First-principles data

HSE run on Pca2₁ HfO₂ with 6.25% Gd on cation sites and 3.12% F on anion sites, stress-free, one quasi-random Hf30Gd2O62F2 cell, single domain, axis 1 the long one and 3 along the polarization as counted from fluorite (remark: not checked against measurements) finished: d33 = -1.6 pm/V, d31 = -4.2 pm/V, d32 = -1.3 pm/V, d15 = -3.7 pm/V, d24 = 6.0 pm/V, clamped-film piezoelectric coefficient d33,f along c = -3.15 pm/V
transition-state theory on rev-vdW-DF2//r²SCAN+rVV10 run on a-HfO₂ (6.7 OH/nm²), tetrakis(dimethylamido)hafnium adsorbed on a full inhibitor layer of trichloro(propyl)silane (bound by Si(nPr)Cl3 + H* → SiC3H7Cl2* + HCl; 2.5 per nm²), less one molecule per cell,, 1.19 nm² cell, gas at 10 Pa (remark: not checked against measurements; one patch of a glass that a learned potential made; with estimated vibrations) finished: lg θeq for molecular adsorption at 250 °C, with no reactions considered = -8.2